Crystal, Symmetry, Functional, Result
C9H10CeNO12, "P-1, no. 2", r2SCAN+rVV10, N 2p orbital occupancy per atom 3.2; centre of gravity of the occupied N 2p states with respect to the top of the valence band -6.24 eV; H 1s orbital occupancy per atom 0.4; centre of gravity of the occupied H 1s states with respect to the top of the valence band -9.18 eV; Ce 5d orbital occupancy per atom 1.1; centre of gravity of the occupied Ce 5d states with respect to the top of the valence band -6.46 eV
CaLaNi17, "R3m, no. 160", r2SCAN, La 5d orbital occupancy per atom 2.6; centroid of the occupied La 5d PDOS (E_F = 0) -2.96 eV; La 4f orbital occupancy per atom 0.3; centroid of the occupied La 4f PDOS (E_F = 0) -1.91 eV; Ni 3d orbital occupancy per atom 8.8; centroid of the occupied Ni 3d PDOS (E_F = 0) -2.13 eV